At the r2SCAN on r2SCAN+rVV10 geometries level, a surface Al atom (bonded to 3 N and F; 1.8 Å below the adsorbate-free surface's top heavy atom; one of 2 alike) beside intact adsorbed HBr on AlN(0001) surface with three F atoms per four surface Al atoms (at a coverage of 1.00/nm²) (remark: the slab has an unscreened polarization field; at best metastable, as a reacted form is lower; a bond of the surface opens) shows a Bader charge on Al in the ground state of 2.42 e, a Q_Bader of Al (final state, incl. core-hole charge) of 2.68 e and an initial-state ΔBE(Al 2p3/2) range across like atoms (max − min) of 0.13 eV.

At the r2SCAN on r2SCAN+rVV10 geometries level, a surface Al atom (bonded to 9 Al, and to O of the adsorbate; 0.2 Å above the adsorbate-free surface's top heavy atom) beside the adsorbed product of the step AlMe2(OiPr) → AlMe(OiPr)* + Me* on bare Al(111) (coverage 0.91 per nm²) (remark: the product may have lower forms) shows a Bader charge on Al in the ground state of 0.74 e and a Q_Bader of Al (final state, incl. core-hole charge) of -0.49 e.

According to r2SCAN meta-GGA, the La-Mg pair (La_Al–Mg_Al) in α-Al2O3 (charge -1, atom: Al with 6 O at 1.79 to 1.99 Å, 2.8 Å from the defect) has a ground-state Bader charge of Al of 2.51 e and a change in Al Bader charge relative to the perfect crystal of 0.00 e.